First-principles data

crystal	space group	functional	result
NiPd3Ga	C2/m	DFT (r2SCAN)	magnitude of C_Q(Ga) 18.8 MHz; frequency of the uppermost Ga NQR line 10.3 MHz
YbIr₃B₂	P6/mmm, no. 191	DFT (r2SCAN)	magnitude of C_Q(B) 0.132 MHz; frequency of the uppermost B NQR line 0.066 MHz
LuOs₃B₂	P6/mmm, no. 191	DFT (r2SCAN)	magnitude of C_Q(Os) 350 MHz; frequency of the uppermost Os NQR line 193 MHz; electric field gradient V_zz at B -0.13 ×10²¹ V/m²; magnitude of C_Q(B) 0.124 MHz; frequency of the uppermost B NQR line 0.062 MHz
ErIr3B2	P6/mmm	DFT (r2SCAN)	magnitude of C_Q(B) 0.335 MHz; frequency of the uppermost B NQR line 0.167 MHz
Sr₄AgAu	P4/mmm, no. 123	DFT (r2SCAN)	magnitude of C_Q(Au) 54.5 MHz; frequency of the uppermost Au NQR line 27.3 MHz
K₂Au₂P₂Se₆	C2/m, no. 12	r2SCAN+rVV10	magnitude of C_Q(Au) 616 MHz; frequency of the uppermost Au NQR line 309 MHz
MgPd₃Au₂	Cmmm, no. 65	DFT (r2SCAN)	magnitude of C_Q(Au) 87.6 MHz; frequency of the uppermost Au NQR line 44.7 MHz
Sr₂Au	Pnnm, no. 58	DFT (r2SCAN)	magnitude of C_Q(Au) 47.3 MHz; frequency of the uppermost Au NQR line 23.7 MHz
K2OsBr6	I4/mmm	r2SCAN+rVV10	magnitude of C_Q(Os) 690 MHz; frequency of the uppermost Os NQR line 345 MHz
ScAu₂Zn	P4/mmm, no. 123	DFT (r2SCAN)	magnitude of C_Q(Au) 100 MHz; frequency of the uppermost Au NQR line 50.0 MHz
Rb₄IrSbCl₁₂	P4/mmm, no. 123	r2SCAN+rVV10	magnitude of C_Q(Ir) 124 MHz; frequency of the uppermost Ir NQR line 62.0 MHz
PdAuGa₄	P4/mmm, no. 123	DFT (r2SCAN)	magnitude of C_Q(Au) 39.0 MHz; frequency of the uppermost Au NQR line 19.5 MHz